First-principles data

Crystal & Symmetry & Functional & Formation energy per atom [eV/atom] \\
\hline
NbAu & Cmme, no. 67 & GGA-PBEsol & -0.15 \\